Calculated properties

At the level of a mean-field microkinetic model on r²SCAN+rVV10//rev-vdW-DF2 (worse than guessing on published processes), thermal ALD of Ir on Ir(211) from Ir(acac)3, then HCOOH (doses: 10 Pa for 2 s then 100 Pa for 10 s, with 5 s purges, acac: acetylacetonate) (remark: this model missed its lab check; every site acts as a step edge in the model; the model has no sink for the precursor's carbon, so any that stays limits growth; no sign that the precursor is stable) shows a maximum deposition temperature within the ALD window, scanned from 50 to 400 °C of 400 °C.